Calculated properties

At the SOGGA level, monoclinic SrMgAg2In2 [C2/m, monoclinic] shows a theoretical VBM–CBM gap of 0.00 eV.
At the DFT-HSE06 level, Lu6AlGaN2 [Fm-3m] (on the lattice of Sc6AlGaN2) (remark: without LO-TO splitting) shows an ω_max(Γ) of 606 cm⁻¹.
At the SOGGA level, tetragonal Na2GeN2 [I4/mmm, tetragonal] (+1.5% biaxial strain in (100), no Poisson relaxation) shows a theoretical minimum direct band gap of 0.488 eV.
According to PBE0, rhombohedral In5Ga2As7 [R3m, rhombohedral] has a theoretical VBM–CBM gap of 0.95 eV.
According to DFT-r2SCAN, monoclinic LuScS2O6ClF [Pm, monoclinic] has a relative permittivity ε_r (electronic contribution, averaged over directions) of 2.988 and a mean long-wavelength refractive index of 1.729.
According to PET-MAD-S 1.6 (machine-learned potential), orthorhombic CsZnI3 [Cmc2_1, orthorhombic] has a lowest optical phonon frequency at Γ (imaginary shown as negative) of 17.87 cm⁻¹.
At the DFT-HSE06 level, tetragonal NaAg4Cl5 [I4/mmm, tetragonal] (+1.5% strain along the [001] axis, no transverse cell relaxation) shows a theoretical VBM–CBM gap of 2.61 eV.
According to r2SCAN+rVV10, Sn3S4Te2 [P-3m1] has a lowest optical phonon frequency at Γ (imaginary shown as negative) of 18.92 cm⁻¹.
According to DFT-r2SCAN, rhombohedral CdAl4As4S [R3m, rhombohedral] (biaxially strained by +1.5% in the (0001) plane) has a strain-induced change in total energy of 4.849 meV/atom and an average in-plane stress (tensile positive) of 2.230 GPa.
At the DFT-r2SCAN level, PbSiGe6 [I-4] (+3% biaxial strain in the (001) plane) shows a volume of 25.2 Å^3/atom.
According to DFT-r2SCAN, hexagonal BaCaSe2 [P6_3/mmc, hexagonal] (in the unit cell of BaCaS2) has an avg. NN distance r_NN of 2.963 angstrom and a Se-site bond length averaged over the 6 nearest neighbours of 3.026 angstrom.
At the PET-MAD-S 1.6 (machine-learned potential) level, SrAl2S4 [I422] shows a lowest optical phonon frequency at Γ (imaginary shown as negative) of 72.68 cm⁻¹, a mean κ_lat (T = 300 K) of 3.928 W/(m·K), a κ_L perpendicular to c at 300 K of 1.808 W/(m·K), a c-axis lattice thermal conductivity at 300 K of 8.167 W/(m·K) and a lattice thermal conductivity (κ_xx + κ_yy + κ_zz)/3 at 300 K with one isotope per element of 3.958 W/(m·K).
At the DFT-r2SCAN level, tetragonal WRh5Al4 [P4/mmm, tetragonal] shows a volumetric mass density of 9.955 g/cm³, an avg. NN distance r_NN of 2.574 angstrom, an a-axis lattice constant of 2.909 angstrom, a cell parameter along the c axis of 15.89 angstrom and a Rh-site bond length averaged over the 8 nearest neighbours of 2.601 angstrom.
According to vdW-DF2, hexagonal ScPdP [P-62m, hexagonal] has a volume of 17.3 Å^3/atom.
According to DFT-r2SCAN, Pb3STe2 [P-3m1] has a volume of 31.9 Å^3/atom.
According to DFT-r2SCAN, TiRu3Al2 [Cmmm] has an a-axis lattice constant of 4.243 angstrom, a b of 12.70 angstrom, a cell parameter along the c axis of 3.037 angstrom, a volumetric mass density of 8.217 g/cm³ and an avg. NN distance r_NN of 2.597 angstrom.